Computed values

B4SbP3 (space group P-43m, No. 215)
functional: DFT-PBEsol
VRH Poisson's ratio: 0.155
estimated Vickers hardness (empirical correlation): 20.07 GPa
polycrystalline P-wave velocity: 8.870 km s⁻¹
aggregate shear-wave velocity V_S: 5.669 km s⁻¹
Debye temperature from elastic constants: 789.9 K

Ge9Si (space group R3m, No. 160), under biaxial strain of -1.5% in the (0001) plane
functional: SevenNet-0 (machine-learned potential)
cell volume per atom: 23.0 Å³ per atom

MgHgO2 (space group P3m1)
functional: DFT-PBEsol
remark: without LO-TO splitting
maximum zone-center phonon frequency (no LO-TO splitting): 581 1/cm

Rb2Se3 (space group Cmc21, No. 36), under uniaxial strain of -2.25% in the [010] direction, other dimensions fixed
functional: HSE06@PBE
calculated direct gap E_g,dir: 1.390 eV